DFT results

transition-state theory on rev-vdW-DF2//r²SCAN+rVV10 predicts that H2 adsorbed on a full inhibitor layer of benzenethiol (bound by PhSH → C6H5* + S* + ½ H2; 2.0 per nm²) on Mo(110) (clean surface) (1.54 nm² supercell, gas pressure 10 Pa) (remark: r2SCAN+rVV10 missed its lab check on layers' densities and losses) has a log10(θ) at adsorption-desorption equilibrium for the intact molecule, 250 °C, reactions ignored of -7.6.

transition-state theory on ωB97M-V//r²SCAN+rVV10 gives SiH3Cl adsorbed on a-Si2N2O surface with 1.7 NH2 nm⁻², 3.4 OH nm⁻² and 3.4 NH nm⁻² (1.18 nm² supercell, gas pressure 10 Pa) (remark: not checked against measurements; one patch of a glass that a learned potential made; the slab has a lower form) a log10(θ) at adsorption-desorption equilibrium for the intact molecule, 250 °C, reactions ignored of -7.7.

transition-state theory on optB88-vdW//r²SCAN+rVV10 gives bis(ethylcyclopentadienyl)ruthenium adsorbed on a full inhibitor layer of tris(dimethylamino)(methyl)silane (bound by SiMe(NMe2)3 + H* → SiC5H15N2* + C2H7N; 0.7 per nm²) on methylated amorphous SiO2 as a model for SiOCH, with 2.8 Si–CH3 nm⁻² and 1.4 OH nm⁻² (1.45 nm² supercell, gas pressure 10 Pa) (remark: not checked against measurements; one patch of a glass that a learned potential made; the slab may have a lower form; with estimated vibrations) a log10(θ) at adsorption-desorption equilibrium for the intact molecule, 250 °C, reactions ignored of -6.3.

transition-state theory on optB88-vdW//r²SCAN+rVV10 predicts that dicarbonyl(cyclopentadienyl)(ethyl)ruthenium adsorbed on Si(100)-(2×1), with one H on each dimer atom (1.18 nm² cell, gas at 10 Pa) (remark: not checked against measurements) has a log10(θ) at adsorption-desorption equilibrium for the intact molecule, 250 °C, reactions ignored of -7.8.

transition-state theory on ωB97M-V//r²SCAN+rVV10 gives tetrakis(dimethylamido)hafnium adsorbed on a full inhibitor layer of aniline (bound by aniline + OH* → C6H6N* + H2O; 2.3 per nm²), less one molecule per cell, on hydroxylated m-ZrO2(-111) with 4.5 bridging OH/nm² (1.33 nm² supercell, gas pressure 10 Pa) (remark: not checked against measurements; with estimated vibrations) a log10(θ) at adsorption-desorption equilibrium for the intact molecule, 250 °C, reactions ignored of -3.8.

transition-state theory on optB88-vdW//r²SCAN+rVV10 predicts that HfCl4 adsorbed on a full inhibitor layer of trichloro(propyl)silane (bound by Si(nPr)Cl3 → SiC3H7Cl2* + Cl*; 2.0 per nm²) on Cu(111) (clean surface) (1.48 nm² supercell, gas pressure 10 Pa) (remark: not checked against measurements; the adsorbed precursor has a lower state, perhaps behind a barrier; with estimated vibrations) has a log10(θ) at adsorption-desorption equilibrium for the intact molecule, 250 °C, reactions ignored of -7.9.

transition-state theory on r²SCAN+rVV10 gives methoxo(methyl)bis(methylcyclopentadienyl)hafnium adsorbed on bare cubic TaN(100), distorted (1.54 nm² cell, gas at 10 Pa) (remark: not checked against measurements; a structure isn't fully relaxed; its electronic state is in doubt; the ideal slab's distortion is peculiar to this cell) a log10(θ) at adsorption-desorption equilibrium for the intact molecule, 250 °C, reactions ignored of 0.0.

transition-state theory on r²SCAN+rVV10 predicts that (cyclopentadienyl)tris(dimethylamido)hafnium adsorbed on a full inhibitor layer of acetylacetone (enol) (bound by Hacac + OH* → C5H7O2* + H2O; 3.3 per nm²), less one molecule per cell, on amorphous HfO2 with 6.7 OH/nm² (1.19 nm² supercell, gas pressure 10 Pa) (remark: not checked against measurements; one patch of a glass that a learned potential made; with estimated vibrations) has a log10(θ) at adsorption-desorption equilibrium for the intact molecule, 250 °C, reactions ignored of -9.0.

transition-state theory on HSE06-D3(BJ)//r²SCAN+rVV10 gives bis(ethylcyclopentadienyl)ruthenium adsorbed on a full inhibitor layer of acetic acid (bound by AcOH + OH* → C2H3O2* + H2O; 4.1 per nm²), less one molecule per cell, on amorphous TiO2 with 4.1 OH per nm² (1.46 nm² cell, gas at 10 Pa) (remark: not checked against measurements; one patch of a glass that a learned potential made; with estimated vibrations) a log10(θ) at adsorption-desorption equilibrium for the intact molecule, 250 °C, reactions ignored of -2.9.

transition-state theory on rev-vdW-DF2//r²SCAN+rVV10 gives MoO2Cl2 adsorbed on a full inhibitor layer of trichloro(propyl)silane (bound by Si(nPr)Cl3 + H* → SiC3H7Cl2* + HCl; 2.7 per nm²) on amorphous Al2O3 with 7.2 OH/nm² (1.11 nm² supercell, gas pressure 10 Pa) (remark: not checked against measurements; one patch of a glass that a learned potential made; the slab has a lower form; with estimated vibrations) a log10(θ) at adsorption-desorption equilibrium for the intact molecule, 400 °C, reactions ignored of -8.7.

transition-state theory on r²SCAN+rVV10 gives MoO2Cl2 adsorbed on a full inhibitor layer of aniline (bound by aniline → C6H6N* + ½ H2; 2.0 per nm²) on Co(0001) (clean surface) (1.47 nm² supercell, gas pressure 10 Pa) (remark: not checked against measurements; the inhibitors move aside, over an unknown barrier; with estimated vibrations) a log10(θ) at adsorption-desorption equilibrium for the intact molecule, 400 °C, reactions ignored of -0.1.

transition-state theory on r²SCAN+rVV10 gives HfCl4 adsorbed on a full inhibitor layer of ethanol (bound by EtOH → C2H5O* + ½ H2; 5.7 per nm²), less one molecule per cell, on Ru(0001) (clean surface) (1.57 nm² supercell, gas pressure 10 Pa) (remark: not checked against measurements; the inhibitors move aside, over an unknown barrier; with estimated vibrations) a log10(θ) at adsorption-desorption equilibrium for the intact molecule, 250 °C, reactions ignored of 0.0.